Simulation summary

compound; space group; case; theory; γ_surf [J m⁻²]
(010) MgLu2TiO6 surface; P21/c; slab thickness = 11.1 Å; r2SCAN+rVV10; 1.72